First-principles data

crystal & case & functional & remark & core-level Al 2p3/2 binding energy (from the vacuum level of the adsorbate-free surface, calibrated to one measured line) [eV] \\
\hline
bare α-Al2O3(0001) & surface Al atom (bonded to 3 O, and to Br of the adsorbate; 0.4 Å above the adsorbate-free surface's top heavy atom; one of 3 alike) beside reacted SiBr4 (split into Br3Si (on Al and O) and Br (on Al)), coverage 0.73 per nm² & PBEsol ΔSCF on r2SCAN+rVV10 geometries & its lab check passed, but had no case like this; its calibration, in a metal, may not carry over; other products may be lower & 79.05 \\